DFT results

Calculations on Ir2PtAl2Co (space group I4/mmm, No. 139) with GGA-PBEsol yield an energy of mixing from Ir2PtAl3 and Ir2PtCo3 in the P4/mmm structure of 51.44 meV/atom, a Poisson's ratio (Hill average) of 0.324, a longitudinal speed of sound in a polycrystal of 5.047 km/s, a transverse speed of sound in a polycrystal of 2.576 km/s and an elastic Debye temperature of 361.9 K.